## bare Cu(100), ordered monolayer of the phosphonic acid C18H39O3P (R-PO(OH)2 → RPO3H* + ½ H2, R = octadecyl), 5.26 molecules per nm², 2 per cell
r2SCAN+rVV10 on rev-vdW-DF2 geometries results
remark: not checked against measurements; a proton has passed between the heads, so the equation gives their average form
ΔE_rxn per molecule (vs uncoated surface + gas, negative if favourable): -3.52 eV